First-principles data

1. Ga3In3As4Sb2 (Cm, #8): PET-MAD-S 1.6+D3(BJ) (machine-learned potential) ΔHf -0.3 eV/atom